Calculated properties

AuCu3-type LaPd₃ by DFT (PBE) → total magnetic moment per atom 0.00 μB per atom
PtZrSe₂S₂ [P3̄m1] by r2SCAN+rVV10 → total magnetic moment per atom 0.00 μB per atom
KNbVF₆ [Pmmm] by r2SCAN+U+rVV10 → volume per atom 15.8 Å³ per atom
Hg₃MnO₂F₆ [R3̄m] by r2SCAN+U+rVV10 → crystallographic density D_x 8.02 g/cm3, E_compound − E_competing phases -34 meV/atom
La2O2Se [P-3m1] by G0W0 with the Bethe-Salpeter equation (from r2SCAN) → computed E_b of the optical-gap exciton 0.31 eV
Ta₄PdSi [P4/mcc], no spin by r2SCAN meta-GGA → crystallographic density D_x 14.28 g/cm3, E_coh 7.10 eV/atom, DOS at E_F 0.96 per eV per atom
Bi₃O₂Se₃ [I4/mmm] by HSE06 hybrid DFT → computed minimum direct energy gap 0.91 eV
K₈Sb₃ [P3̄m1] by r2SCAN meta-GGA → crystallographic density D_x 2.49 g/cm3, E_compound − E_competing phases 49 meV/atom, E_coh 1.83 eV/atom, DOS at E_F 1.25 per eV per atom
Tl3PS6 [P1] by r2SCAN meta-GGA (remark: the crystal is unstable) → energy release (−ΔE) on reactive uptake of O₂ 5.24 eV per molecule
Ta₂O₅ (tantalum pentoxide) [Pmmm] by HSE06 hybrid DFT → computed energy band gap 1.41 eV [experiment: Ta2O5 (phase not stated): band gap = 3.85 eV (crystalline)]
LuBr₃ (lutetium bromide) [R3̄] by an optimally tuned hybrid (PBE-based, with a spin-orbit correction) → computed difference between the minimum direct gap and the fundamental gap with the optimally tuned hybrid functional 0.31 eV
VS [Pnma] by DFT (PBE) → shear modulus μ 81 GPa, modulus of elasticity 206 GPa
β-copper(I) tetraiodomercurate(II) by r2SCAN+rVV10 → crystallographic density D_x 6.18 g/cm3, E_compound − E_competing phases 5 meV/atom, E_coh 2.36 eV/atom [experiment: density = 6.116 g/cm³ (tetragonal (red))]
Na₄PdAuH₄ [P4/mmm], wavelength: 633, thickness: 10 by r2SCAN, from the optical spectrum → Drude plasma energy ħω_p 4.03 eV
Mn(NH₃)S [P1̄] by r2SCAN+rVV10 → crystallographic density D_x 2.31 g/cm3, E_coh 3.67 eV/atom
Bi₆Mg₃Te₂Br₈ [P1̄] by r2SCAN meta-GGA → ΔH_f -0.94 eV/atom